Computed values

We ran LDA on ordered Hf0.4Zr0.6N [R-3m, #166] (under uniaxial strain of +1% in the [010] direction) and found that its electronic density of states near the Fermi level (within about 0.2 eV) is 0.325 states/eV per atom.
When Ga3AlNAs3 [Pm, #6] is calculated with SevenNet-0 (machine-learned potential), the formation energy is -0.28 eV/atom.
We ran LDA on the gallium indium aluminum nitride GaInAlN3 [Imm2, #44] (at the lattice parameters of ScInAlN3) and found that its CBM effective mass is 0.27 m_0.
When OsSbSe [P21/c, #14] (under biaxial strain of +2.4% in the (001) plane) is calculated with CHGNet 0.3.0 (machine-learned potential), the E_strain is 9.201 meV/atom and the average in-plane stress (σxx + σyy)/2 (tensile > 0) is 2.933 GPa.
We ran PBEsol+D3(BJ) on 1T-tin diselenide [P-3m1, #164] (remark: doubtful: the gap is so narrow that the bands may be crossed or inverted) and found that its calculated smallest valence-to-conduction band gap at the same k-point is 0.687 eV. Experimentally, SnSe2 (P-3m1) has a smallest direct gap of 1.62 eV (CdI2 type (C6), direct transition, optical absorption).
When the strontium hafnium tin oxide Sr2HfSnO6 [P4/m, #83] (under uniaxial strain of -0.8% in the [100] direction) is calculated with SevenNet-0 (machine-learned potential), the E_strain is 0.511 meV/atom and the axial stress under uniaxial loading (tensile positive) is -1.471 GPa.
When the tungsten molybdenum oxide W2MoO9 [Cmmm, #65] is calculated with PBEsol, the cell volume per atom is 14.9 Å³ per atom.
When the hafnium tin oxide HfSnO4 [Cmmm, #65] (under biaxial strain of +1% in the (001) plane) is calculated with HSE06, the calculated band gap is 3.76 eV.
We ran MACE-MPA-0+D3(BJ) (machine-learned potential) on ordered Ge1.5Si1.5N4 [Pm, #6] (under biaxial strain of +2.25% in the (001) plane) and found that its E_strain is 13.39 meV/atom and its average in-plane stress (σxx + σyy)/2 (tensile > 0) is 8.035 GPa.
We ran HSE06@PBE on AlB7N8 [Cmm2, #35] (under uniaxial strain of -1% in the [100] direction) and found that its calculated band gap is 5.37 eV.
When hexagonal lanthanum oxide (under biaxial strain of +1.5% in the (0001) plane) is calculated with PBEsol, the softest optical mode frequency at q = 0 (negative if unstable) is 103.9 cm^-1, the ε∞ (isotropic average) is 4.895, the long-wavelength index of refraction (isotropic average) is 2.212 and the Δn (ne − no) is -0.002. Experiment gives unstrained La2O3 (P-3m1) an electronic permittivity of 4 (refractive index squared) and a refractive index of 2.03 (at 589 nm).
We ran r²SCAN on C15 TiCo2 and found that its electronic density of states near the Fermi level (within about 0.2 eV) is 1.282 states/eV per atom.